First-principles data

We ran SG4 on a calcium atom occupying a niobium lattice site in L12 NbRh₃ (25% Ca) and found that its mean density of states in a window of roughly ±0.4 eV centred on E_F is 0.854 states/eV per atom. We ran GGA-PBEsol on Ti4TaRu in C2/m and found that its volume per atom is 15.8 Å^3/atom. We ran r²SCAN on CO₂ in C2, monoclinic and found that its volumetric mass density is 2.653 g/cm^3, its mean NN distance is 1.385 Å, its a is 6.043 Å, its b-axis length is 9.994 Å, its c is 4.001 Å and its angle β between the conventional lattice vectors a and c is 114.2 deg. Experimentally, CO2 (solid, Pa-3) has a density of 1.56 g/cm³ (solid). We ran HSE on Al substituting for Ga (site 3 of 4) in Mg2ZnGa9 in P4/mmm (1 in 18) (remark: doubtful: it includes the strain energy of another functional's geometry) and found that its substitution energy E_sub is 0.09 eV.